At the ωB97M-V/SMD//B3LYP-D4 with 12 explicit outer waters level, aqueous [As(C4H3O6)(OH)]⁻ (trigonal pyramidal, singlet, ligand bound by 1 alcohol O and 1 carboxyl O, protonated at alcohol O; ligand, in any protonation state: L-tartrate) shows a summed IAO partial charge of the outer waters of -0.42 e.

At the ωB97M-V/SMD//B3LYP-D4 with 12 explicit outer waters level, aqueous-phase [Ce(C2H6O7P2)(H2O)7]2+ (tricapped trigonal prismatic, singlet, ligand bound by 2 phosphoryl O, protonated at alcohol O and phosphoryl O ×2; ligand, in any protonation state: 1-hydroxyethane-1,1-diphosphonate) shows a summed IAO partial charge of the outer waters of 0.67 e.

According to ωB97M-V/SMD//B3LYP-D4 with 12 explicit outer waters, aqueous-phase [Zr(C7H5O3)(OH)3(H2O)2] (octahedral, singlet, ligand bound by 1 carboxyl O, protonated at phenolic O; ligand, in any protonation state: salicylate) has a summed IAO partial charge of the outer waters of 0.12 e.

At the ωB97M-V/SMD//B3LYP-D4 with 12 explicit outer waters level, the Te(PO4)(OH)5²⁻ ion in water solution (octahedral, singlet, ligand bound by 1 phosphoryl O; ligand, in any protonation state: phosphate) shows a summed IAO partial charge of the outer waters of -0.46 e.

According to ωB97M-V/SMD//B3LYP-D4 with 12 explicit outer waters, the Ca(C6H5O7)(OH)(H2O)3²⁻ ion in water solution (capped trigonal prismatic, singlet, ligand bound by 1 alcohol OH and 2 carboxyl O, protonated at coordinated alcohol O; ligand, in any protonation state: citrate) has a summed IAO partial charge of the outer waters of -0.53 e.